First-principles data

Compound; Space group; Case; Functional; Remark; Result; experiment
orthorhombic tridymite (SiO2); #20; (001) in-plane biaxial strain of +1%; PW91; -; computed E_gap 5.7 eV; unstrained SiO2 (phase not stated): band gap 9.0 eV (indirect)
Cd4HgS5; #119; [100], [001] shear strain component = +3%; PBE; -; "average nearest-neighbor distance 2.568 angstrom; minimum first-shell distance around Hg 2.593 angstrom; distance from mercury to the furthest atom in its first coordination sphere 2.595 angstrom"; -
NaAuRe2O8; #82; at a pressure of 3 GPa; r2SCAN; -; computed smallest direct gap 1.565 eV; -
V3MoNi8; #12; -; MACE-MPA-0 (machine-learned potential); -; average volume per atom 12 Å³ per atom; -
MoWO5; Pmc21; -; PBEsol; -; "ρ 5.121 g/cc; average nearest-neighbor distance 1.820 angstrom; a 3.572 angstrom; length of lattice vector b 11.79 angstrom; lattice parameter c 5.542 angstrom; average distance from the Mo site to its 4 nearest neighbors 1.869 angstrom"; -
ZrGeO4; #166; [1-100], [0001] shear strain component = +3.6%; LDA; -; "energy difference ΔE with respect to the unstrained lattice 1.466 meV/atom; τ_shear 0.512 GPa"; -
MnFePd3Ni3; #115; -2.4% biaxial (100) strain at constant perpendicular cell length; PBEsol; doubtful; energy difference ΔE with respect to the unstrained lattice 21.23 meV/atom; -
HgPbSeTe; #160; -; PBE; -; lowest q = 0 optical phonon frequency ν_opt (minus sign if imaginary) 16.85 1/cm; -